Computed values

Q: What does PBEsol give for a neutral Zn monovacancy (site 2 of 6) in MgZn6Te7 (R3m) (42 atoms per supercell, pure elements as reference)?
A: The energy of formation is 2.31 eV.

Task: estimate the r2SCAN result for a neutral Cu interstitial in CuGaCr4S8 (F-43m) (28-atom cell, from the pure elements) (remark: not the ground state).
Answer: energy of formation 1.63 eV

Task: estimate the r2SCAN result for a neutral Pt monovacancy in V6PtNi (Pm-3) (32 atoms per supercell, pure elements as reference).
Answer: energy of formation 4.96 eV

Q: What does SevenNet-0 (machine-learned potential) give for a neutral Zn vacancy (site 4 of 6) in Zn3SSe2 (P3m1) (36-atom cell, from the pure elements)?
A: The energy of formation is 2.88 eV.

Q: What does r2SCAN give for a neutral I interstitial in SrI4 (P-1) (30-atom supercell, I-rich conditions)?
A: The energy of formation is 0.80 eV.

Task: estimate the r2SCAN+SOC result for a neutral Mo vacancy (site 4 of 5) in Mo12PtSi3 (Pmmm) (32-atom cell, from the pure elements) (remark: doubtful: it includes the strain energy of another functional's geometry).
Answer: energy of formation 2.68 eV

Q: What does r2SCAN+rVV10 give for neutral antisite Sb on the Te sublattice (site 1 of 3) in a sheet of Sb4SeTe5 (20 atoms per supercell, pure elements as reference) (remark: doubtful: it includes the strain energy of another functional's geometry)?
A: The energy of formation is 0.90 eV.

Task: estimate the PET-OMAD-S (machine-learned potential) result for a neutral Al interstitial in InGa2AlSb4 (P-42m) (32-atom cell, from the pure elements).
Answer: energy of formation 1.41 eV